Computed values

[r²SCAN+rVV10] orthorhombic ThTe2 (Immm): calculated density = 8.43 g cm⁻³, energy above the convex hull of competing phases = 10 meV per atom, cohesion energy = 5.23 eV/atom, DOS at EF = 0.22 per eV per atom
[r²SCAN+rVV10] LiSrAsS4 (I-4): calculated density = 3.04 g cm⁻³, energy above the convex hull of competing phases = -9 meV per atom, cohesion energy = 3.84 eV/atom
[r2SCAN] rhombohedral Rh3Ga4 (R-3m): calculated density = 9.42 g cm⁻³, energy above the convex hull of competing phases = 33 meV per atom, cohesion energy = 4.59 eV/atom, DOS at EF = 0.45 per eV per atom
[r2SCAN] SiS2 (I212121): calculated density = 2.37 g cm⁻³, energy above the convex hull of competing phases = 62 meV per atom, cohesion energy = 4.22 eV/atom [expt.: SiS2 (Ibam): cohesive energy 4.21 eV per atom (heats of formation); SiS2 (orthorhombic, Ibam): density 2.02 g/cm³]
[r2SCAN] ZrTiC2 (R-3m): calculated density = 5.83 g cm⁻³, energy above the convex hull of competing phases = 64 meV per atom, cohesion energy = 7.32 eV/atom, DOS at EF = 0.13 per eV per atom
[r2SCAN] K(PF6)Kr (F-43m): calculated density = 2.54 g cm⁻³, energy above the convex hull of competing phases = 56 meV per atom, cohesion energy = 3.67 eV/atom
[r2SCAN] rhombohedral Pb9Te10 (R-3m): calculated density = 7.84 g cm⁻³, energy above the convex hull of competing phases = 55 meV per atom, cohesion energy = 2.95 eV/atom, DOS at EF = 0.67 per eV per atom
[r2SCAN] orthorhombic Li2Ta3WO12 (Cmm2): calculated density = 7.53 g cm⁻³, energy above the convex hull of competing phases = 95 meV per atom, cohesion energy = 6.50 eV/atom, DOS at EF = 0.22 per eV per atom
[PBE] tetragonal PtHg2 (P4/mmm): calculated density = 14.28 g cm⁻³, energy above the convex hull of competing phases = 27 meV per atom, cohesion energy = 2.04 eV/atom, DOS at EF = 0.33 per eV per atom [expt.: density 15.6 g/cm³ (PtHg2 type, tetragonal, calculated from lattice parameters)]
[r2SCAN] Rb3MgH5 (I4/mcm): calculated density = 2.48 g cm⁻³, energy above the convex hull of competing phases = 15 meV per atom, cohesion energy = 2.03 eV/atom
[r2SCAN] BaLaCu3 (R-3m): calculated density = 5.88 g cm⁻³, energy above the convex hull of competing phases = 1 meV per atom, cohesion energy = 3.66 eV/atom, DOS at EF = 0.67 per eV per atom
[r2SCAN] RbYZnSe3 (Cmcm): calculated density = 4.56 g cm⁻³, energy above the convex hull of competing phases = -7 meV per atom, cohesion energy = 3.97 eV/atom
[r2SCAN] Heusler Co2TiSn (Fm-3m): calculated density = 8.50 g cm⁻³, energy above the convex hull of competing phases = -68 meV per atom, cohesion energy = 4.72 eV/atom, DOS at EF = 0.21 per eV per atom [expt.: density 8.49 g/cm³ (AlCu2Mn type, X-ray density)]
[r²SCAN+rVV10] Gd2GeI2 (P-3m1): calculated density = 6.38 g cm⁻³, energy above the convex hull of competing phases = -45 meV per atom, cohesion energy = 4.50 eV/atom
[r2SCAN] cubic spinel AgIn5S8 (F-43m): calculated density = 4.84 g cm⁻³, energy above the convex hull of competing phases = -12 meV per atom, cohesion energy = 3.46 eV/atom [expt.: AgIn5S8 (spinel, Fd-3m): density 4.85 g/cm³ (directly measured, not X-ray)]
[r²SCAN+rVV10] SrSc2Se4 (Pnma): calculated density = 4.78 g cm⁻³, energy above the convex hull of competing phases = -28 meV per atom, cohesion energy = 5.15 eV/atom